DFT results

1. Li2TeCl6 (P-31m): HSE calculated E_gap 3.30 eV